DFT results

## In3N2Sr7 in Cmmm
DFT (r2SCAN) results
nearest neighbours (Sr–N): 2.48 Å
nearest neighbours (In–In): 3.28 Å
nearest neighbours (Sr–In): 3.53 Å

## B2CuNb2Ru5 in P4/mbm
DFT (r2SCAN) results
nearest neighbours (Ru–B): 2.16 Å
nearest neighbours (Nb–B): 2.56 Å
nearest neighbours (Ru–Cu): 2.56 Å

## Zn2In3Ga4 in P-1
DFT (r2SCAN) results
nearest neighbours (Zn–Ga): 2.52 Å
nearest neighbours (In–Ga): 2.86 Å

## Ga2Ir4MgZn in P4/mmm
DFT (r2SCAN) results
nearest neighbours (Ir–Ga): 2.60 Å
nearest neighbours (Ir–Zn): 2.60 Å
nearest neighbours (Mg–Ir): 2.64 Å

## Cs6S4Sc in P6_3mc
r2SCAN+rVV10 results
nearest neighbours (Sc–S): 2.46 Å
nearest neighbours (Cs–S): 3.52 Å

## Mn2IrS6 in P-1
r2SCAN+rVV10 results
nearest neighbours (Mn–S): 2.30 Å
nearest neighbours (Ir–S): 2.33 Å

## Ca5Cu3 in P4/mmm
DFT (r2SCAN) results
nearest neighbours (Ca–Cu): 3.06 Å

## Sr3Au4Zn4 in Immm
DFT (r2SCAN) results
nearest neighbours (Au–Zn): 2.57 Å
nearest neighbours (Sr–Au): 3.34 Å

## YPd in Pm-3m
DFT (r2SCAN) results
nearest neighbours (Y–Pd): 3.03 Å

## AgBaGe2Mg in I-4m2
DFT (r2SCAN) results
nearest neighbours (Ge–Ge): 2.55 Å
nearest neighbours (Ag–Ge): 2.76 Å
nearest neighbours (Mg–Ge): 2.76 Å
nearest neighbours (Ba–Ge): 3.48 Å

## Ru5Al6Ge in Immm
DFT (r2SCAN) results
nearest neighbours (Ru–Al): 2.50 Å
nearest neighbours (Al–Ge): 2.73 Å

## Ag2InSe4Tl in I-4
r2SCAN+rVV10 results
nearest neighbours (In–Se): 2.60 Å
nearest neighbours (Ag–Se): 2.63 Å
nearest neighbours (Tl–Se): 2.68 Å

## AlNb12Sn3 in Pmmm
DFT (r2SCAN) results
nearest neighbours (Nb–Nb): 2.50 Å
nearest neighbours (Nb–Al): 2.87 Å
nearest neighbours (Nb–Sn): 2.95 Å

## FeGaMnTa in F-43m
DFT (r2SCAN) results
nearest neighbours (Mn–Ga): 2.64 Å
nearest neighbours (Ta–Fe): 2.64 Å
nearest neighbours (Ta–Mn): 2.64 Å

## tetragonal H4IN
r2SCAN+rVV10 results
nearest neighbours (N–H): 1.03 Å
nearest neighbours (H–I): 2.63 Å

## Ra3Ga2Ge4O14 in P321
DFT (r2SCAN) results
nearest neighbours (Ga–O): 1.76 Å
nearest neighbours (Ge–O): 1.77 Å
nearest neighbours (Ra–O): 2.70 Å

## AcRb3Te6Y2 in C2/m
r2SCAN+rVV10 results
nearest neighbours (Y–Te): 3.12 Å
nearest neighbours (Ac–Te): 3.30 Å
nearest neighbours (Rb–Te): 3.54 Å

## Cl14FeNa in P1
r2SCAN+rVV10 results
nearest neighbours (Cl–Cl): 2.01 Å
nearest neighbours (Fe–Cl): 2.14 Å
nearest neighbours (Na–Cl): 2.75 Å

## Au3La2Sn4Zn in P-4m2
DFT (r2SCAN) results
nearest neighbours (Au–Sn): 2.64 Å
nearest neighbours (Zn–Sn): 2.73 Å
nearest neighbours (La–Sn): 3.47 Å

## Au4CaY3 in R-3m
DFT (r2SCAN) results
nearest neighbours (Y–Au): 3.03 Å
nearest neighbours (Ca–Au): 3.13 Å

## Fe3PdPt6 in P2_1/m
DFT (r2SCAN) results
nearest neighbours (Fe–Pt): 2.61 Å
nearest neighbours (Pt–Pt): 2.68 Å
nearest neighbours (Pd–Pd): 2.74 Å

## FeNb4Si in P4/mcc
DFT (r2SCAN) results
nearest neighbours (Fe–Fe): 2.49 Å
nearest neighbours (Si–Si): 2.49 Å
nearest neighbours (Nb–Fe): 2.62 Å

## Mn3Sn in Fm-3m
DFT (r2SCAN) results
nearest neighbours (Mn–Mn): 2.77 Å
nearest neighbours (Mn–Sn): 2.77 Å

## CsMg4Sb3 in P4/mmm
r2SCAN+rVV10 results
nearest neighbours (Mg–Sb): 2.81 Å
nearest neighbours (Cs–Sb): 4.08 Å

## Ca5Ga3 in I4/mcm
DFT (r2SCAN) results
nearest neighbours (Ga–Ga): 2.44 Å
nearest neighbours (Ca–Ga): 3.17 Å

## CaSn2S5 in Pmmn
r2SCAN+rVV10 results
nearest neighbours (Sn–S): 2.32 Å
nearest neighbours (Ca–S): 2.82 Å

## Rh4TaTi3 in Pmma
DFT (r2SCAN) results
nearest neighbours (Ti–Rh): 2.64 Å
nearest neighbours (Ta–Rh): 2.69 Å

## MoTaTe4 in Pmn2_1
r2SCAN+rVV10 results
nearest neighbours (Mo–Te): 2.72 Å
nearest neighbours (Ta–Te): 2.75 Å

## Cs3Gd2Cl9 in P-3m1
r2SCAN+rVV10 results
nearest neighbours (Gd–Cl): 2.56 Å
nearest neighbours (Cs–Cl): 3.69 Å

## La2AgGa in P4/mmm
DFT (r2SCAN) results
nearest neighbours (La–Ga): 3.24 Å
nearest neighbours (La–Ag): 3.32 Å

## Ac2LiRbS4 in Cmcm
r2SCAN+rVV10 results
nearest neighbours (Li–S): 2.44 Å
nearest neighbours (Ac–S): 2.92 Å
nearest neighbours (Rb–S): 3.45 Å

## La3P2O in Pnma
DFT (r2SCAN) results
nearest neighbours (La–O): 2.31 Å
nearest neighbours (La–P): 2.97 Å